Simulation summary

ordered Sn0.2Ge0.4Si0.4 (space group Cm) | r2SCAN meta-GGA | lattice constant a: 13.45 Å | cell length b: 4.064 Å | c lattice constant: 9.971 Å | calculated density: 4.472 g/cm^3 | nearest-neighbor distance averaged over all atoms: 2.430 Å | lattice angle β of the conventional cell: 119.3 degrees